Simulation summary

| crystal | case | theory | remark | energy relative to 0.875 perovskite SrTiO3 + 0.125 perovskite CaHfO3 [meV per formula unit] |
|---|---|---|---|---|
| (Ca, Hf) co-substituted perovskite SrTiO3 (1 Ca on Sr sites and 1 Hf on Ti sites per 8 formula units) | one quasi-random realization, no residual stress | DFT-LDA | not checked against measurements; the perovskite cell's tilts and polarity may come from its cation order | 73.2 |